DFT results

TaNbN2 in Cm by r²SCAN -> density of states within about 0.2 eV of the Fermi level 0.249 states/eV per atom
scandium arsenide in P6_3/mmc, on the lattice of ScSb by LDA -> density of states within about 0.2 eV of the Fermi level 0.201 states/eV per atom, mean Fermi velocity 3.867 10⁵ m/s
MnCoCd2 in P4/mmm by rVV10 -> density of states within about 0.2 eV of the Fermi level 0.800 states/eV per atom, mean Fermi velocity 3.239 10⁵ m/s, spin polarisation near the Fermi level -55.10 %, largest spin moment on one atom 3.635 μB, magnetocrystalline anisotropy (positive for an easy axis) -0.143 meV/atom, magnetocrystalline anisotropy per volume (positive for an easy axis) -1.383 MJ/m³
MgTiCuGa in Pmmm by HSE06 -> density of states within about 0.2 eV of the Fermi level 0.315 states/eV per atom, mean Fermi velocity 6.968 10⁵ m/s
NpCuPO in P4/nmm, +2.4% uniaxial strain along [001], other dimensions held by r²SCAN -> density of states within about 0.2 eV of the Fermi level 0.938 states/eV per atom, spin polarisation near the Fermi level 86.97 %, largest spin moment on one atom 2.889 μB, energy relative to the unstrained cell 4.509 meV/atom, uniaxial stress, positive in tension 3.807 GPa
NiZn2Cu4 in R3m by r²SCAN -> density of states within about 0.2 eV of the Fermi level 0.418 states/eV per atom
GdCoPb5 in P4/mmm by HISS -> density of states within about 0.2 eV of the Fermi level 0.405 states/eV per atom, spin polarisation near the Fermi level -0.45 %, largest spin moment on one atom 7.199 μB
Mo5Cr in C2/m by OFR2 -> density of states within about 0.2 eV of the Fermi level 0.624 states/eV per atom